According to r2SCAN+rVV10+SOC, Tl substituting for In in Ti5In2N3 in R-3m (1 in 8) has a D(E) averaged from about 0.4 eV below to about 0.4 eV above EF of 0.513 states/eV per atom.

According to DFT (r2SCAN), a neutral Al vacancy (next to 12 Al) in NiAl7 in Fm-3m (64-atom cell) (remark: doubtful) has a D(E) averaged from about 0.4 eV below to about 0.4 eV above EF of 0.438 states/eV per atom.

At the DFT (r2SCAN) level, TaNbC2 in P4/nmm shows a D(E) averaged from about 0.4 eV below to about 0.4 eV above EF of 0.323 states/eV per atom.

At the DFT (PBEsol) level, the neutral Mo vacancy in molybdenum silicide Mo2Si in I4/mcm, #140 (24-atom cell) shows a D(E) averaged from about 0.4 eV below to about 0.4 eV above EF of 0.715 states/eV per atom.

According to DFT (r2SCAN), Zn substituting for Al in Ba2Al in I4/mmm (1 in 9) has a D(E) averaged from about 0.4 eV below to about 0.4 eV above EF of 0.838 states/eV per atom.

According to rev-vdW-DF2, the neutral Ba vacancy in barium platinum antimonide BaPt2Sb2 in C2/m, #12 (40-atom cell) has a D(E) averaged from about 0.4 eV below to about 0.4 eV above EF of 0.512 states/eV per atom.

According to HISS, a Sb atom occupying a Pb lattice site in barium scandium lead oxide Ba3ScPb2O9 in P-3m1, #164 (1 in 4) has a D(E) averaged from about 0.4 eV below to about 0.4 eV above EF of 0.212 states/eV per atom.

According to BLYP, a Sb atom occupying an Al lattice site in cobalt aluminum silicide Co2AlSi2 in P-3m1, #164 (1 in 6) has a D(E) averaged from about 0.4 eV below to about 0.4 eV above EF of 0.280 states/eV per atom.

At the DFT (LDA) level, CuGa4Al in I4/mcm shows a D(E) averaged from about 0.4 eV below to about 0.4 eV above EF of 0.323 states/eV per atom.

At the DFT (r2SCAN) level, a neutral Ag vacancy in BaAgBi in P-6m2 (24-atom cell) shows a D(E) averaged from about 0.4 eV below to about 0.4 eV above EF of 0.328 states/eV per atom.

According to PBEsol+SOC, the zirconium titanium iron arsenide ZrTi3Fe2As3 in Amm2, #38 has a D(E) averaged from about 0.4 eV below to about 0.4 eV above EF of 0.818 states/eV per atom, a largest local spin magnetic moment μ_spin of 1.538 μ_B and a highest atom-resolved orbital moment mL in absolute value of 0.056 μ_B.

At the DFT (PBEsol) level, the neutral Mo vacancy (next to 10 Si) in W2Mo2GeSi7 in P4mm, #99 (48-atom cell) shows a D(E) averaged from about 0.4 eV below to about 0.4 eV above EF of 0.172 states/eV per atom.

At the hybrid DFT (HSE06) level, Br substituting for O in GdCu2O4 in I41/a (1 in 16) shows a D(E) averaged from about 0.4 eV below to about 0.4 eV above EF of 0.025 states/eV per atom, a spin polarisation of the electronic states near the Fermi level of 99.16 %, a total magnetization of the cell of 33 μ_B and a largest local spin magnetic moment μ_spin of 6.946 μ_B.

At the hybrid DFT (HSE06) level, La2Zn3MnGe4 in P-4m2 shows a D(E) averaged from about 0.4 eV below to about 0.4 eV above EF of 0.269 states/eV per atom, a spin polarisation of the electronic states near the Fermi level of -41.83 % and a largest local spin magnetic moment μ_spin of 4.206 μ_B.

At the BEEF-vdW level, a Se atom occupying an O lattice site (site 2 of 5) in yttrium tungsten oxide Y3WO7 in C2221, #20 (1 in 28) shows a D(E) averaged from about 0.4 eV below to about 0.4 eV above EF of 0.059 states/eV per atom.

According to MGGAC, a neutral Ag vacancy in AgSb3 in R-3m (52-atom cell) has a D(E) averaged from about 0.4 eV below to about 0.4 eV above EF of 0.488 states/eV per atom.

According to hybrid DFT (HSE06), the neutral W vacancy (site 6 of 6) in Hf-Ti-W compound HfTiW14 in Cmmm, #65 (32-atom cell) has a D(E) averaged from about 0.4 eV below to about 0.4 eV above EF of 0.447 states/eV per atom.

According to hybrid DFT (HSE06), the Ru-Co compound RuCo5 in P-3m1, #164 has a D(E) averaged from about 0.4 eV below to about 0.4 eV above EF of 0.290 states/eV per atom, a spin polarisation of the electronic states near the Fermi level of 15.93 % and a largest local spin magnetic moment μ_spin of 2.279 μ_B.

At the DFT (PBEsol) level, a Ti atom occupying a Sc lattice site (next to 3 As, 1 Ge and 2 Se) in Sc4GeAs2Se in P2/m, #10 (12.5% Ti) shows a D(E) averaged from about 0.4 eV below to about 0.4 eV above EF of 0.318 states/eV per atom.

At the DFT (LDA) level, a neutral P self-interstitial in nickel phosphide Ni12P5 in P-1, #2 (34-atom cell) shows a D(E) averaged from about 0.4 eV below to about 0.4 eV above EF of 0.548 states/eV per atom.

According to vdW-DF2, an In atom occupying a Sn lattice site in Sr-Ca-Pd-Sn compound SrCaPd4Sn2 in P-6m2, #187 (1 in 8) has a D(E) averaged from about 0.4 eV below to about 0.4 eV above EF of 0.499 states/eV per atom.

According to DFT (PBEsol), an Ir atom occupying a Cu lattice site in theta-Al2Cu in I4/mcm, #140 (25% Ir) has a D(E) averaged from about 0.4 eV below to about 0.4 eV above EF of 0.383 states/eV per atom.

According to BLYP, Ru6IrAg in P4/mmm has a D(E) averaged from about 0.4 eV below to about 0.4 eV above EF of 1.208 states/eV per atom.

At the DFT (r2SCAN) level, W substituting for Zr in ZrS in P4/nmm (12.5% W) shows a D(E) averaged from about 0.4 eV below to about 0.4 eV above EF of 0.406 states/eV per atom.